Calculated properties

Q: What does DD-PBE0 on HSE06 geometries give for a nearest-neighbor W_Hf–Sr_Hf pair in ordered Hf₀.₅Zr₀.₅O₂ (Pc) (polar orthorhombic phase, Hf and Zr in alternate (001) planes, charge +1, spin 1/2, about C1 symmetry, nucleus: Zr with 7 O at 2.02 to 2.33 Å, 2.1 Å from the atom with the most spin) (remark: this charge is never the stable one; the isotropic part is numerically unsure by about 3 MHz; the isotropic part lacks core polarization)?
A: The isotropic ⁹¹Zr hyperfine coupling a is 14.7 MHz.

Task: estimate the DD-PBE0 on HSE06 geometries result for a nearest-neighbor N_O–N_O pair in monoclinic ZrO₂ (P2₁/c) (charge -1, spin 1/2, on the O site with 4 Zr at a mean 2.21 Å and the O site with 4 Zr at a mean 2.21 Å, about Ci symmetry, nucleus: Zr with 6 O at 2.05 to 2.30 Å and 1 N at 2.18 Å, 2.18 Å from the atom with the most spin, mean of 2 alike) (remark: this charge is never the stable one; the isotropic part is numerically unsure by about 3 MHz; the isotropic part lacks core polarization).
Answer: isotropic ⁹¹Zr hyperfine coupling a -11.0 MHz